Q: What does rev-vdW-DF2//r²SCAN+rVV10 give for the reaction HfCl4 → HfCl3* + Cl* at a full inhibitor layer of acetylacetone (enol) (bound by Hacac → C5H7O2* + ½ H2; 2.5 per nm²) on bare Ru(0001) surface (1.57 nm² of surface per supercell) (remark: not checked against measurements; the inhibitors move aside, over an unknown barrier)?
A: The energy of the transition state with respect to the separated reactants is -0.52 eV, the surface reaction barrier starting from the adsorbed state is 0.47 eV, the ΔE‡ shift of the TS level by the inhibitor (inhibited − uninhibited, best site on each) is 1.81 eV and the reaction energy from the separated reactants to the adsorbed products is -1.02 eV.

Task: estimate the optB88-vdW//r²SCAN+rVV10 result for the reaction O-H* + Ru(PhEt)(Et-chd) → O-Ru(PhEt)(Et-chd·H)* (Ru(PhEt)(Et-chd) = (1-ethyl-1,4-cyclohexadiene)(ethylbenzene)ruthenium) at a full inhibitor layer of (dimethylamino)trimethylsilane (bound by SiMe3(NMe2) + H* → SiC3H9* + C2H7N; 0.7 per nm²) on methylated a-SiO<sub>2</sub> (SiOCH model) with 2.8 Si-CH<sub>3</sub> and 1.4 OH per nm² (1.45 nm² of surface per supercell) (remark: not checked against measurements; a spectator ligand has slipped on or left its metal; one patch of a glass that a learned potential made; the slab may have a lower form).
Answer: energy of the transition state with respect to the separated reactants 0.89 eV and ΔE‡ shift of the TS level by the inhibitor (inhibited − uninhibited, best site on each) 0.72 eV

Task: estimate the optB88-vdW//r²SCAN+rVV10 result for the reaction [C5H7O2]* + HfI4 → I* + [C5H7O2]HfI3 at a full inhibitor layer of acetylacetone (enol) (bound by Hacac + NH2* → C5H7O2* + NH3; 3.4 per nm²), less one molecule per cell, on a-Si<sub>3</sub>N<sub>4</sub> surface bearing 4.3 NH<sub>2</sub> groups and 4.3 NH groups per nm² (1.16 nm² of surface per supercell) (remark: not checked against measurements; its edge-sharing tetrahedra may be unusually reactive; one patch of a glass that a learned potential made; the slab has a lower form).
Answer: energy of the transition state with respect to the separated reactants 0.32 eV, surface reaction barrier starting from the adsorbed state 1.99 eV, reaction energy from the separated reactants to the adsorbed products -1.42 eV and reaction energy from the separated reactants to the separated products -0.33 eV

Q: What does rev-vdW-DF2//r²SCAN+rVV10 give for the reaction SiH3(NSi2H6) → SiH2(NSi2H6)* + H* at a full inhibitor layer of aniline (bound by aniline → C6H6N* + ½ H2; 2.0 per nm²), less one molecule per cell, on bare W(110) surface (1.48 nm² of surface per supercell) (remark: not checked against measurements)?
A: The energy of the transition state with respect to the separated reactants is -5.46 eV, the surface reaction barrier starting from the adsorbed state is 0.01 eV, the ΔE‡ shift of the TS level by the inhibitor (inhibited − uninhibited, best site on each) is 0.53 eV and the reaction energy from the separated reactants to the adsorbed products is -5.80 eV.